DFT results

- α-quartz SiO2, germanium atom occupying a silicon lattice site neighboring a germanium atom occupying a silicon lattice site, charge 0, atom: O with 2 Ge at 1.74 Å, 1.7 Å from the defect: r²SCAN ΔSCF (remark: such values missed their lab check) core-level O 1s binding-energy shift (relative to the perfect crystal) -0.30 eV, initial-state part of the O 1s shift (relative to the perfect crystal) 0.47 eV, final-state (screening) part of the O 1s shift (relative to the perfect crystal) -0.77 eV